First-principles data

compound & symmetry & method & calculated band gap [eV] & experimental value \\
\hline
PtGe (platinum monogermanide) & P63/mmc & MS2 & 0.00 & PtGe (B31, Pnma): band gap = 0 eV (a metal, no gap) \\
Cd1 O3 Zn2 & P3m1 & HSE06 & 1.25 & - \\
Bi1 Na2 Rb1 & Fm-3m & LDA & 0.00 & - \\
Ag1 In2 Na1 Te4 & Pmm2 & B3PW91 & 1.32 & - \\